Computed values

Within HSE06@PBE, the (010) surface plane of AgGaSeTe (space group Cc) (8.6 Å film) is found to have a calculated Eg of 2.08 eV.
thortveitite-type Sc2Si2O7 was studied in HSE03, where its calculated Eg equals 6.15 eV.
K4SnSiO6 (space group P2_1/m) was studied in HSE06@PBE, where its calculated Eg equals 4.40 eV.
SnGeSi4 (space group Imm2) was studied in HSE06@PBE, where its calculated Eg equals 0.92 eV.
Mg2ZnSTe2 (space group P3m1) was studied in PBE+D3(BJ), where its calculated Eg equals 0.70 eV.
Within DFT (r2SCAN), Ti2SnSiO8 (space group I-4m2) is found to have a calculated Eg of 2.69 eV.
A nanosheet of TaSnS3Se (space group Pm) (2 layers) was studied in r2SCAN+D3(BJ), where its calculated Eg equals 0.00 eV.
The (110) surface plane of FeCoPt2 (space group Pmmm) (8.7 Å film) was studied in BLYP, where its calculated Eg equals 0.00 eV.
Within hybrid DFT (HSE06), the (11-20) surface of HgZnSSe (space group P3m1) (8.0 Å film) is found to have a calculated Eg of 2.20 eV.
GeBi2Te4 (space group R-3m) was studied in HSEsol, where its calculated Eg equals 0.85 eV. Measurements on GeBi2Te4 (R-3m) find a band gap of 0.2 eV (0 K).
Within DFT (PBE), a nanosheet of Sn2Pt2Se5S3 is found to have a calculated Eg of 0.79 eV.
Within HSE06@PBE, the (110) surface of AlN (space group F-43m) (7.7 Å film) is found to have a calculated Eg of 3.61 eV. Experimentally, bulk AlN (zinc blende, F-43m) has a band gap of 5.34 eV (indirect).